CaRuCuSi2 in I-4m2, biaxially strained by -0.5% in the (001) plane; OFR2; calculated band gap 0.00 eV
Zn3CrO6 in R3; DD-r2SCANH; calculated band gap 1.19 eV
cubic K2SnCl6 in Fm-3m, +2% biaxial strain in the (001) plane; HSE06@PBE; calculated band gap 3.77 eV
MgLi2SnS4 in P-42m; rSCAN; calculated band gap 2.29 eV
Ag2PbSnO4 in P-6m2; rSCAN; calculated band gap 0.42 eV
CaIn2Se4 in P-42m; B3LYP; calculated band gap 2.20 eV
CuW3 in Immm, at the lattice parameters of TiW3; r²SCAN; calculated band gap 0.00 eV
carbon dioxide in Pbcn; r2SCAN+rVV10; calculated band gap 7.26 eV
CsNaBi2Ti4O12 in Amm2, -1% biaxial strain in the (001) plane; HSE06; calculated band gap 4.16 eV
SnSc6Te10 in R-3m; M08-HX; calculated band gap 2.69 eV
In6Al2Sb3As5 in R3m, pressurized to 1 GPa; PBEsol; calculated band gap 0.00 eV
Zr4MoC4 in I4/m; r²SCAN; calculated band gap 0.00 eV
CsKSF6 in P312, at the lattice parameters of CsKSeF6; HSE06; calculated band gap 5.27 eV
HfMoZr4N6 in Pm; r²SCAN; calculated band gap 0.00 eV
Ta2NbW5 in Fmm2; HSE12s+SOC; calculated band gap 0.00 eV
Ag3Bi2 in C2/m; r²SCAN; calculated band gap 0.00 eV
NbPt2SSe5 in Cm; HSE06+D3(BJ); calculated band gap 0.00 eV
NbMoSnC in P-3m1; WC; calculated band gap 0.00 eV
TaIr in Pnma, at the lattice parameters of TaCo; r²SCAN; calculated band gap 0.00 eV
ScPt5Sb in P4/mmm, pressurized to 4.5 GPa; HSE06; calculated band gap 0.00 eV
Nb3Ru4Pt in I4/mmm; r²SCAN; calculated band gap 0.00 eV
MgGa2Te4 in Ama2; sX-LDA; calculated band gap 0.63 eV
VNi5 in Cmmm, +1.5% uniaxial strain along [001]; r²SCAN; calculated band gap 0.00 eV
Mo6Al7 in R-3m; r2SCAN+D3(BJ); calculated band gap 0.00 eV